Within rev-vdW-DF2, Ru(dmpd)2 adsorbed on Ru(10-15) (dmpd: 2,4-dimethylpentadienyl) (remark: some starts fell apart, so it may be short-lived) is found to have a d_min(Ru_ads-Ru_surf) of 2.56 Å, a shortest C-Ru distance (adsorbate C, surface Ru) of 2.14 Å, a shortest H-Ru distance (adsorbate H, surface Ru) of 1.83 Å, a largest Ru-C bond length inside the adsorbate of 2.49 Å, a largest C-H bond length inside the adsorbate of 1.18 Å and a longest C–C bond in the adsorbed species of 1.52 Å.